r2SCAN+rVV10 predicts that the (0001) surface of Au2Cu3 [R-3m] (7.1 Å film) has a surface formation energy of 1.6 J/m2. Measurements on Cu0.6Au0.4 (alloy) find a mean surface energy of 0.93 J/m² (1123 K).
PBEsol+DMFT predicts that Co₈Cu [I4/mmm, #139] has a calculated energy band gap of 0.0 eV.
HISS+SOC gives a (010)-oriented surface of Pb₃Zn₂S₂Te₃ [Cm, #8] (4.1 Å thick film) a calculated minimum direct energy gap of 1.927 eV.
HISS predicts that a (100)-oriented surface of ZrMoSi [Pnma, #62] (6.9 Å thick film) (remark: doubtful: it includes the strain energy of another functional's geometry) has a surface formation energy of 3.3 J/m2.
PBEsol gives substitutional gallium on the tin site (GaSn) (6-fold site) in Pt₂AuSn₄ [R-3m, #166] (1 out of 16) an electronic DOS in a window of about ±0.4 eV centered on the Fermi energy of 0.342 states/eV per atom.
r2SCAN gives substitutional antimony on the phosphorus site (SbP) in TaRhP [Pnma, #62] (1 out of 8) an electronic DOS in a window of about ±0.4 eV centered on the Fermi energy of 0.494 states/eV per atom.
r2SCAN predicts that LaYMo₂N₆ [Pm, #6] has an electron band mass of 0.92 m₀.
PBEsol predicts that ScAgSe₂ [P2₁2₁2₁, #19] has an atomic volume of 21 Å3/atom.
LDA predicts that Al₂TeS [P4/mmm, #123] has an atomic volume of 21 Å3/atom.
r2SCAN gives Mg₃La₄Ge [P4/mmm, #123] an atomic volume of 30 Å3/atom.
PBEsol predicts that a (10-10)-oriented surface of Ga₂AlSb₃ [P6₃mc, #186] (11.2 Å thick film) has a surface formation energy of 0.5 J/m2.
HSEsol predicts that a (100)-oriented surface of ScAlTa₂O₈ [Cmmm, #65] (9.7 Å thick film) has a calculated energy band gap of 1.5 eV.
r2SCAN predicts that AgCd₂GaSe₄ [I-42m, #121] has a calculated energy band gap of 0.9 eV. In the lab, AgCd2GaSe4 (phase not stated) shows a band gap of 1.7 eV (293 K, approximate value).
BLYP predicts that a (001) film of CsBH4 (about 14 Å thick (on the ordered crystal's own axes), with F for the outermost H) has an EA of 0.7 eV.
r2SCAN+rVV10 gives the (11-20) surface of LaIrCoO6 [P312] (10.1 Å film) (remark: doubtful: the run may have ended in a false, metastable or unconverged electronic or spin state) an electronic DOS in a window of about ±0.2 eV centered on the Fermi energy of 0.288 states/eV per atom, a spin polarization P close to the Fermi level of -4.66 % and a maximum local spin moment of 1.944 μB.
MS-B86bl gives GaGeSb [P-3m1, #164] an electronic DOS in a window of about ±0.4 eV centered on the Fermi energy of 0.082 states/eV per atom.
HSE06 predicts that BaAu₂AgGa [I-4m2, #119] (remark: doubtful: it includes the strain energy of another functional's geometry) has a ΔE_f of -0.4 eV atom⁻¹.
HSE06+D3(BJ) predicts that substitutional titanium on the zirconium site (TiZr) in 1T-ZrTe₂ [P-3m1, #164] (25% Ti substitution) has an electronic DOS in a window of about ±0.4 eV centered on the Fermi energy of 0.202 states/eV per atom.
HSE06 predicts that substitutional antimony on the magnesium site (SbMg) in Mg₂CdHgSe₄ [I-42m, #121] (25% Sb substitution) (remark: doubtful: the cells may differ in a second way, such as a distortion that only some of them made, so their differences needn't come from the stated change) has a calculated largest gap near E_F of 0.745 eV.
MACE-MPA-0 (machine-learned potential) gives Ba₂CdSb₂ [Cmc2₁, #36] an atomic volume of 39 Å3/atom.
HSE06 predicts that substitutional aluminum on the germanium site (AlGe) (site 5 of 8) in Sn₃Ge₈Si [Pmm2, #25] (1 out of 16) has a calculated energy gap between occupied and unoccupied states of 0.000 eV.
PBEsol gives the (10-10) surface of Cu5Si [P-62m] (15.2 Å film) a surface formation energy of 1.8 J/m2.
r2SCAN predicts that a (100)-oriented surface of Sc₂In₃ [P4/m, #83] (3.5 Å thick film) has a workfunction of 3.9 eV.
PBEsol predicts that substitutional cobalt on the copper site (CoCu) (12-fold site) in Hf₃Cu₄Si₂ [P-62m, #189] (1 out of 12) has a substitutional energy of -0.2 eV.
MACE-MPA-0 (machine-learned potential) predicts that Al5GaPAs2Sb3 [Cm] has a longitudinal sound speed in the polycrystalline material of 5.014 km s⁻¹, a polycrystalline transverse sound velocity of 2.709 km s⁻¹ and a Θ_D (elastic) of 304.5 K.
PBEsol gives a neutral Pd vacancy (next to 12 Pd) in Pd7Al [Fm-3m] (32-atom cell) an electronic DOS in a window of about ±0.4 eV centered on the Fermi energy of 1.125 states/eV per atom.
OFR2 gives a neutral titanium vacancy defect (VTi) (site 2 of 2) in Ta₅Ti₃C₈ [C222, #21] (simulation box of 32 atoms) an electronic DOS in a window of about ±0.4 eV centered on the Fermi energy of 0.255 states/eV per atom.
r2SCAN gives the (001) surface of MnAl2Ge [Cmcm] (7.9 Å film) an electronic DOS in a window of about ±0.2 eV centered on the Fermi energy of 0.276 states/eV per atom, a spin polarization P close to the Fermi level of 42.08 % and a maximum local spin moment of 1.157 μB.
HISS gives TaW₂MoAs₆ [Cm, #8] an electronic DOS in a window of about ±0.4 eV centered on the Fermi energy of 0.297 states/eV per atom.
N12 gives the (11-20) surface of RbBrF2 [R-3m] (6.8 Å film) a calculated minimum direct energy gap of 2.962 eV.
PBEsol predicts that TiCu4Al [Cmmm] has a ΔE_f of -0.2 eV atom⁻¹.
HSE06 predicts that YMn₄Si₂ [Cmmm, #65] has an electronic DOS in a window of about ±0.4 eV centered on the Fermi energy of 0.438 states/eV per atom.